DFT results

crystal; case; functional; remark; reaction energy (electronic) [eV]; Gibbs free energy change at 200 °C for gaseous reactants and products each at 1 bar [eV]; Gibbs free energy change at 300 °C for gaseous reactants and products each at 1 bar [eV]; Gibbs free energy change at 400 °C for gaseous reactants and products each at 1 bar [eV]
reaction 1/2 [RhCl(CO)2]2(g) + 1/3 NH3(g) → Rh(s) + 2 CO(g) + 1/6 N2(g) + HCl(g); -; r2SCAN+rVV10//rev-vdW-DF2; this method missed its lab check, putting depositions too far uphill; 2.14; 0.40; 0.08; -0.24
reaction Ni(iPr-dad)2(g) + SiCl4(g) + 8 H2(g) → NiSi(s) + 4 CH3CHCH2(g) + 2 C2H4(g) + 4 HCl(g) + 4 NH3(g); iPr-dad: 1,4-diisopropyl-1,4-diazabutadiene; r2SCAN+rVV10//rev-vdW-DF2; this method missed its lab check, putting depositions too far uphill; 2.20; -1.65; -2.58; -3.48
the reaction 2 Ni(iPr-dad)2(g) + 3/2 [Al(N(CH3)2)3]2(g) → Ni2Al3(s) + 9 CH3NCH2(g) + 8 CH3CCH(g) + 8 HCN(g) + 33/2 H2(g); iPr-dad: 1,4-diisopropyl-1,4-diazabutadiene; RPBE//rev-vdW-DF2; this method missed its lab check, putting depositions too far uphill; 35.15; 1.22; -4.67; -10.58
the reaction MoCp2Cl2(g) + 2 CH3CH2OH(g) → Mo(s) + 2 CpH(g) + 2 CH3CHO(g) + 2 HCl(g); -; r2SCAN+rVV10//rev-vdW-DF2; this method missed its lab check, putting depositions too far uphill; 3.42; 0.62; 0.14; -0.34
reaction Co(Me-amd)2(g) + 5/4 SiH4(g) → Co(s) + 5/4 [CH3][N]1[SiH]2[N]([CH3])[C]12[CH3](g) + 3/2 CH2NH(g) + 3/2 CH4(g); Me-amd: N,N'-dimethylacetamidinate; r2SCAN+rVV10//rev-vdW-DF2; this method missed its lab check, putting depositions too far uphill; -0.05; -1.40; -1.70; -1.99
the reaction 1/2 [ScBr3]2(g) + 4 SiHCl3(g) → ScSi(s) + 3 SiBrCl3(g) + 1/2 H2(g) + 3 HCl(g); -; optB88-vdW//rev-vdW-DF2; this method missed its lab check, putting depositions too far uphill; 4.11; 3.00; 2.79; 2.58
reaction Ru(cymene)(chd)(g) → Ru(s) + cymene(g) + C6H6(g) + H2(g); chd: 1,3-cyclohexadiene, cymene: p-cymene; RPBE//rev-vdW-DF2; this method missed its lab check, putting depositions too far uphill; -1.35; -3.07; -3.38; -3.69
the reaction MoOCl4(g) + 3 SiH4(g) → MoSi2(s) + SiCl4(g) + 5 H2(g) + H2O(g); -; optB88-vdW//rev-vdW-DF2; this method missed its lab check, putting depositions too far uphill; -3.48; -4.84; -5.12; -5.42